formula & space group & system & functional & remark & result \\
\hline
4H-SiC & - & vacancy-titanium pair (V$_{C}$–Ti$_{Si}$), on a hexagonal C lattice site and a quasi-cubic Si lattice site, total spin moment 1 μB in the -1 charge state and 0 μB in the -2 charge state & HSE06 hybrid DFT & - & double acceptor level (1-/2-) above E$_v$ 2.41 eV; double acceptor level (1-/2-) below E$_c$ 0.73 eV \\
HfZrO4 & Pc & C on O's site next to a vacancy of O, an ordered alloy, in its lowest form at each charge & HSE06 hybrid DFT & its two charges lie on unlike sites or axes; not checked against measurements & transition level (0/2-) above E$_v$ 4.43 eV; ∂(ε(0/-2) − E$_{VBM}$)/∂P 7 meV/GPa; pressure coefficient of the energy separation from the (0/-2) level up to the CBM 4 meV/GPa \\
HfSiO$_4$ & I4$_1$/amd & arsenic replacing hafnium & DD-RSH-CAM & this method missed its lab check & double acceptor level (1-/2-) above E$_v$ 7.21 eV; double acceptor level (1-/2-) below E$_c$ 1.66 eV; triple acceptor level (2-/3-) above E$_v$ 7.74 eV; triple acceptor level (2-/3-) below E$_c$ 1.12 eV \\
diamond (C) & - & silicon-nitrogen pair (Si$_{C}$–N$_{C}$), ground-state configuration in each charge state & DD-r2SCAN & - & acceptor level (0/1-) above E$_v$ 4.42 eV; ∂(ε(0/-1) − E$_{VBM}$)/∂P 2 meV/GPa; pressure coefficient of the energy separation from the (0/-1) level up to the CBM 4 meV/GPa \\
orthorhombic Sb$_2$Se$_3$ & - & arsenic replacing antimony, 4c Wyckoff site, 5 Se neighbors, mean distance 2.84 Å & r2SCAN+rVV10 with HSE06 band edges & a charge may not be stable & transition level (2+/0) above E$_v$ 0.08 eV; transition level (2+/0) below E$_c$ 1.33 eV; transition level (0/2-) above E$_v$ 1.36 eV; transition level (0/2-) below E$_c$ 0.05 eV \\
wurtzite CdSe & P6$_3$mc & tin replacing selenium & r2SCAN+rVV10 with HSE06 band edges & spin-orbit coupling matters here, and is left out & double donor level (2+/1+) above E$_v$ 0.60 eV; double donor level (2+/1+) below E$_c$ 0.98 eV; donor level (1+/0) above E$_v$ 0.94 eV; donor level (1+/0) below E$_c$ 0.64 eV; acceptor level (0/1-) above E$_v$ 1.44 eV; acceptor level (0/1-) below E$_c$ 0.15 eV \\
monoclinic Ga$_2$O$_3$ & - & nitrogen-lithium pair (N$_{O}$–Li$_{Ga}$), ground-state configuration in each charge state & r2SCAN meta-GGA & not checked against measurements & triple donor level (3+/2+) above E$_v$ 0.92 eV; ∂(ε(+3/+2) − E$_{VBM}$)/∂P -25 meV/GPa; pressure coefficient of the energy separation from the (+3/+2) level up to the CBM 70 meV/GPa \\
Hf adsorbed on free-standing single-layer 2H-WSe$_2$ & - & - & r2SCAN+rVV10 & the same atoms are lower as another defect; such values missed their lab check & donor level (1+/0) above E$_v$ 1.05 eV; donor level (1+/0) below E$_c$ 0.65 eV; ε(+1/0) vs. vacuum -4.29 eV; acceptor level (0/1-) above E$_v$ 1.93 eV; acceptor level (0/1-) below E$_c$ -0.23 eV; ε(0/-1) vs. vacuum -3.42 eV \\
Si & - & interstitial arsenic atom, total magnetic moment 0 μB for q = +3 and 1 μB for q = +2 & r2SCAN meta-GGA & the same atoms are lower as another defect; it has rearranged away from the named sites; one charge is never the lowest (negative U); this method missed its lab check & triple donor level (3+/2+) above E$_v$ 0.22 eV; triple donor level (3+/2+) below E$_c$ 0.56 eV \\
bixbyite Dy$_2$O$_3$ & - & interstitial nitrogen atom & DD-RSH-CAM & a lower state may be missing; the host's gap may be too wide; this method missed its lab check; 4f levels left out & triple donor level (3+/2+) above E$_v$ 1.51 eV; triple donor level (3+/2+) below E$_c$ 5.22 eV; transition level (2+/0) above E$_v$ 2.98 eV; transition level (2+/0) below E$_c$ 3.76 eV; acceptor level (0/1-) above E$_v$ 4.04 eV; acceptor level (0/1-) below E$_c$ 2.70 eV \\
ZnO & - & interstitial manganese atom & r2SCAN with HSE06 band edges & a lower state may be missing; less sure for a partly filled d or f shell; a charge may not be stable; an unsure finite-size correction; the host's gap may be too narrow & transition level (4+/3+) above E$_v$ 0.15 eV; transition level (4+/3+) below E$_c$ 2.39 eV \\
CuAu-ordered Ga$_{0.5}$Al$_{0.5}$As & - & platinum replacing gallium, atomically ordered alloy & DD-RSH-CAM & spin-orbit coupling matters here, and is left out; less sure for a partly filled d or f shell & donor level (1+/0) above E$_v$ 0.39 eV; donor level (1+/0) below E$_c$ 1.65 eV; acceptor level (0/1-) above E$_v$ 0.86 eV; acceptor level (0/1-) below E$_c$ 1.17 eV; double acceptor level (1-/2-) above E$_v$ 1.56 eV; double acceptor level (1-/2-) below E$_c$ 0.47 eV \\
monoclinic HfO$_2$ & P2$_1$/c & nitrogen-hydrogen pair (N$_{i}$–H$_{i}$), total spin moment of 1 μB in the +1 charge state and 0 μB in the 0 charge state, with a metastable structure in the +1 charge state & HISS & one charge is never the lowest (negative U); this method missed its lab check & donor level (1+/0) above E$_v$ 1.91 eV; donor level (1+/0) below E$_c$ 4.66 eV \\
A-type La$_2$O$_3$ & - & zinc replacing lanthanum, total magnetic moment 0 μB for q = -1 and 1 μB for q = -2 & HSE06 hybrid DFT & one charge is never the lowest (negative U); the host itself traps this carrier about as well & double acceptor level (1-/2-) above E$_v$ 4.89 eV; double acceptor level (1-/2-) below E$_c$ 0.35 eV \\
alpha-GeTe & R3m & Br on Te's site & r2SCAN+rVV10 with HSE06 band edges + a hydrogenic model with r2SCAN's band mass & spin-orbit coupling matters here, and is left out; this method missed its lab check & donor level (1+/0) above E$_v$ 0.72 eV; donor level (1+/0) below E$_c$ 0.00 eV \\
zinc-blende BP & F-43m & interstitial lithium atom & HSE06 + a hydrogenic model with r2SCAN's band mass & a lower state may be missing; this method missed its lab check & donor level (1+/0) above E$_v$ 1.91 eV; donor level (1+/0) below E$_c$ 0.06 eV \\
amorphous indium gallium oxide (In:Ga = 2:1 in atomic ratio) with interstitial oxygen & - & at a site where it rests at charge 0 as a peroxide ion, with O bonded to Ga at 2.02 Å, Ga at 2.02 Å, In at 2.30 Å, and O bonded to In at 2.20 Å, In at 2.21 Å & r2SCAN meta-GGA & a learned potential made the glass; not checked against measurements, and a related check on crystals missed; one site in one model & transition level (0/2-) above E$_v$ 0.76 eV \\
alpha-AlF$_3$ & R-3c & tantalum replacing aluminum & r2SCAN with HSE06 band edges & spin-orbit coupling matters here, and is left out; less sure for a partly filled d or f shell; the host's gap may be too narrow & donor level (1+/0) above E$_v$ 6.99 eV; donor level (1+/0) below E$_c$ 3.53 eV; acceptor level (0/1-) above E$_v$ 9.21 eV; acceptor level (0/1-) below E$_c$ 1.30 eV \\
free-standing 2H-WS$_2$ monolayer with Sn at the W site & - & - & dielectric-dependent range-separated hybrid r2SCAN & such values missed their lab check & donor level (1+/0) above E$_v$ 0.62 eV; donor level (1+/0) below E$_c$ 2.31 eV; ε(+1/0) vs. vacuum -5.81 eV; acceptor level (0/1-) above E$_v$ 1.56 eV; acceptor level (0/1-) below E$_c$ 1.37 eV; ε(0/-1) vs. vacuum -4.88 eV \\
α-Al2O3 & R-3c & interstitial O, net spin 0 μB at charge 0 and 1 μB at charge -1 & r2SCAN meta-GGA & one charge is never the lowest (negative U); this method missed its lab check & acceptor level (0/1-) above E$_v$ 3.69 eV; acceptor level (0/1-) below E$_c$ 3.46 eV \\
GaN & - & nitrogen-boron pair (N$_{i}$–B$_{Ga}$), ground-state configuration in each charge state & HSE06 hybrid DFT & not checked against measurements & donor level (1+/0) above E$_v$ 1.44 eV; ∂(ε(+1/0) − E$_{VBM}$)/∂P -9 meV/GPa; pressure coefficient of the energy separation from the (+1/0) level up to the CBM 47 meV/GPa \\
monoclinic ZrO$_2$ & P2$_1$/c & potassium replacing zirconium & G0W0@r2SCAN + r2SCAN relaxation energies & a charge may not be stable; the host's gap may be too narrow; the carriers probably lie mostly on the host's atoms; not converged with the cell's size; not checked against measurements & acceptor level (0/1-) above E$_v$ 0.93 eV \\
nitrogen incorporated in place of oxygen in an amorphous oxide of In, Ga and Zn in the atomic ratio 2:1:1 & - & site-averaged value & r2SCAN meta-GGA & a learned potential made the glass; not checked against measurements, and a related check on crystals missed & transition level (1+/1-) above E$_v$ 0.66 eV \\
an extra Co atom in amorphous SiO2 & - & mean over cells' lowest sites & PBEsol on r2SCAN geometries & not checked against measurements; a learned potential made the glass & double donor level (2+/1+) above E$_v$ 1.49 eV \\